Simulation summary

alpha-Al2O3 [#167], magnesium–carbon complex (MgAl–CAl), charge +3, spin 3/2, about C1 symmetry, nucleus: O with 4 Al at 1.88 to 2.07 Å, 4.59 Å from the atom with the most spin | r2SCAN on HSE06 geometries (remark: the ground state is unsure) | ¹⁷O nuclear quadrupole coupling e²Qq/h -2.61 MHz | N↑ − N↓ in the atom's Voronoi cell 0.253 electrons
m-HfO2, nitrogen–indium complex (NO–InHf), charge -1, spin 1/2, on the O site with 3 Hf at a mean 2.08 Å, about C1 symmetry, nucleus: O with 4 Hf at 2.14 to 2.26 Å, 2.99 Å from the atom with the most spin | DD-PBE0 on HSE06 geometries (remark: this charge is never the stable one; the sign means little, as η is near 1) | ¹⁷O nuclear quadrupole coupling e²Qq/h -0.70 MHz